crystal & symmetry & case & method & remark & surface formation energy [J/m2] \\
\hline
WN & P63mc & (10-10) surface, 5.0 Å film & PBE & doubtful: it includes the strain energy of another functional's geometry & 1.02 \\
TaTiSi2 (100) & Immm & 7.1 Å thin film & WC & doubtful: it includes the strain energy of another functional's geometry & 2.23 \\
Sn4Ni3 (110) & C2/m & 11.6 Å thin film & LDA & doubtful: it includes the strain energy of another functional's geometry & 1.37 \\
SnBa (100) & Cmcm & 10.7 Å thin film & PBEsol & - & 0.74 \\
Hg2CdTe3 (11-20) & P3m1 & 4.6 Å thin film & LDA & doubtful: it includes the strain energy of another functional's geometry & 0.30 \\
TiZrHfN3 (11-20) & P3m1 & 4.7 Å thin film & r2SCAN & - & 2.96 \\
TiTaCoAl3 & Amm2 & (010) surface, 3.8 Å film & PBEsol & - & 1.85 \\
ilmenite TiCdO3 (10-11) & R-3 & 8.7 Å thin film & r2SCAN & doubtful: it includes the strain energy of another functional's geometry & 1.21 \\
hexagonal LaCl3 & P63/m & (0001) surface, 8.6 Å film & PET-OMat-S (machine-learned potential) & - & 0.27 \\
CoWP & Pnma & (010) surface, 5.6 Å film & BLYP & doubtful: it includes the strain energy of another functional's geometry & 1.86 \\
InGaN2 & R-3m & (010) surface, 6.4 Å film & PBEsol & doubtful: it includes the strain energy of another functional's geometry & 1.53 \\
Cu2LaGe2 (100) & I4/mmm & 6.4 Å thin film & PET-OMat-S (machine-learned potential) & - & 1.23 \\
CdHgSe2 & P3m1 & (11-20) surface, 6.5 Å film & PBEsol & - & 0.25 \\
wurtzite AlAs & P63mc & (11-20) surface, 4.0 Å film & PBE & - & 0.55 \\
D019 MoCo3 & P63/mmc & (0001) surface, 4.1 Å film & r2SCAN & doubtful: it includes the strain energy of another functional's geometry & 2.58 \\
HfTi3 & Imm2 & (100) surface, 9.0 Å film & PBE & doubtful: it includes the strain energy of another functional's geometry & 1.95 \\